First-principles data

Q: What does r2SCAN+rVV10 give for Ni3 cluster adsorbed on clean alpha-Al₂O₃(0001) (most stable isomer lying flat on the surface) (remark: the flat form isn't level)?
A: The d_min(Ni-Ni) in the cluster is 2.24 angstrom, the shortest adsorbate–O(surface) distance is 1.94 angstrom, the Bader charge transfer from the cluster to the support (positive when the cluster loses electrons) is 0.09 e, the total Hirshfeld spin moment of the cluster is 2.4 Bohr magnetons and the metal–support adhesion energy of the whole cluster, with the free cluster held in its adsorbed shape (positive if bound) is 4.21 eV.

Task: estimate the r2SCAN+rVV10 result for a 2-atom Ni cluster on α-cristobalite SiO2(101) with 4.9 single silanols per nm² (lowest flat-lying form) (remark: may include a change of the surface itself).
Answer: d_min(Ni-Ni) in the cluster 2.13 angstrom, shortest adsorbate–O(surface) distance 1.99 angstrom, Bader charge transfer from the cluster to the support (positive when the cluster loses electrons) 0.12 e, total Hirshfeld spin moment of the cluster 2.0 Bohr magnetons and metal–support adhesion energy of the whole cluster, with the free cluster held in its adsorbed shape (positive if bound) 1.47 eV

Task: estimate the r2SCAN+rVV10 result for an adsorbed nickel cluster of 3 atoms on clean MgO(100) (lowest-energy 3D or upright configuration).
Answer: d_min(Ni-Ni) in the cluster 2.19 angstrom, shortest adsorbate–O(surface) distance 1.87 angstrom, Bader charge transfer from the cluster to the support (positive when the cluster loses electrons) -0.28 e, total Hirshfeld spin moment of the cluster 2.0 Bohr magnetons and metal–support adhesion energy of the whole cluster, with the free cluster held in its adsorbed shape (positive if bound) 3.24 eV

Task: estimate the r2SCAN+rVV10 result for cluster of 6 Ni atoms on Cu(111) (most stable isomer lying flat on the surface).
Answer: d_min(Ni-Ni) in the cluster 2.37 angstrom, shortest adsorbate–Cu(surface) distance 2.37 angstrom, Bader charge transfer from the cluster to the support (positive when the cluster loses electrons) -0.01 e, total Hirshfeld spin moment of the cluster 4.8 Bohr magnetons and metal–support adhesion energy of the whole cluster, with the free cluster held in its adsorbed shape (positive if bound) 10.43 eV

Task: estimate the r2SCAN+rVV10 result for Ni_4/ML-WSe₂ (ML = monolayer) (most stable isomer lying flat on the surface) (remark: the flat form isn't level).
Answer: d_min(Ni-Ni) in the cluster 2.21 angstrom, shortest adsorbate–Se(surface) distance 2.21 angstrom, Bader charge transfer from the cluster to the support (positive when the cluster loses electrons) 0.41 e, total Hirshfeld spin moment of the cluster 2.2 Bohr magnetons and metal–support adhesion energy of the whole cluster, with the free cluster held in its adsorbed shape (positive if bound) 3.06 eV